| compound | space group | case | theory | result |
|---|---|---|---|---|
| HgCdSe2 | P3m1 | uniaxially strained by -1.5% along [1-100] | PET-OMat-S (machine-learned potential) | energy difference ΔE with respect to the unstrained lattice 0.863 meV/atom; stress along the uniaxial loading direction (positive for tension) -0.597 GPa |
| La2GeBr2 | R-3m | - | DFT-LDA | elastic constant C33 32.66 GPa; elastic constant C44 10.79 GPa; polycrystalline Poisson's ratio ν (Hill average) 0.270 |